We ran r2SCAN and HSE06 on lacunar spinel Mo4AlS8 [F-43m] and found that its k²_max (thickness-shear mode) is 0.0 %, its thin-film piezo coefficient e31f (max.) is 0.00 C m⁻² and its (e31,f²/ε)_max is 0 GPa.
When AlCd2AgS4 [I-42m] is calculated with r2SCAN, the k²_max (thickness-shear mode) is 6.1 %, the thin-film piezo coefficient e31f (max.) is 0.39 C m⁻² and the (e31,f²/ε)_max is 2.0 GPa.
When Ba3MgTaNbO9 [P3m1] is calculated with r2SCAN, the k²_max (thickness-shear mode) is 0.7 %, the thin-film piezo coefficient e31f (max.) is 0.40 C m⁻² and the (e31,f²/ε)_max is 0.52 GPa.
When Mg2CuTeO6 [P1] is calculated with r2SCAN and HSE06, the k²_max (thickness-shear mode) is 15.8 %, the thin-film piezo coefficient e31f (max.) is 1.40 C m⁻² and the (e31,f²/ε)_max is 17.6 GPa.
We ran r2SCAN+rVV10 and r2SCAN on AgP3Se6 [C2] and found that its k²_max (thickness-shear mode) is 21.9 %, its thin-film piezo coefficient e31f (max.) is 1.99 C m⁻² and its (e31,f²/ε)_max is 6.7 GPa.
We ran r2SCAN on ordered Cd0.5Zn0.5S [P3m1] and found that its k²_max (thickness-shear mode) is 3.8 %, its thin-film piezo coefficient e31f (max.) is 0.35 C m⁻² and its (e31,f²/ε)_max is 1.6 GPa.
When ZrCoSbO6 [P42nm] is calculated with r2SCAN+U and HSE06, the k²_max (thickness-shear mode) is 0.6 %, the thin-film piezo coefficient e31f (max.) is 0.53 C m⁻² and the (e31,f²/ε)_max is 1.5 GPa.
We ran r2SCAN on wurtz-stannite GaCd2AgS4 and found that its k²_max (thickness-shear mode) is 4.1 %, its thin-film piezo coefficient e31f (max.) is 0.43 C m⁻² and its (e31,f²/ε)_max is 2.2 GPa.
We ran r2SCAN+U+rVV10 and HSE06 on Mn2SiO3(OH)2·H2O [Pca21] and found that its k²_max (thickness-shear mode) is 2.0 %, its thin-film piezo coefficient e31f (max.) is 0.27 C m⁻² and its (e31,f²/ε)_max is 1.0 GPa.
When Li2In2GeSe6 [Cc] is calculated with r2SCAN+rVV10 and r2SCAN, the k²_max (thickness-shear mode) is 3.0 %, the thin-film piezo coefficient e31f (max.) is 0.26 C m⁻² and the (e31,f²/ε)_max is 0.77 GPa.
When RbSbB2O6 [Cc] is calculated with r2SCAN, the k²_max (thickness-shear mode) is 1.3 %, the thin-film piezo coefficient e31f (max.) is 0.36 C m⁻² and the (e31,f²/ε)_max is 2.0 GPa.
When InAs3O9 [Cc] is calculated with r2SCAN, the k²_max (thickness-shear mode) is 4.4 %, the thin-film piezo coefficient e31f (max.) is 0.31 C m⁻² and the (e31,f²/ε)_max is 1.6 GPa.